Computed values

At the GGA-PBEsol level, TiTa5Re10N24 (space group C2/m) shows a volume of 11 Å^3/atom. At the r²SCAN level, Ni2Pt3 (space group P-1) shows a volume of 14 Å^3/atom.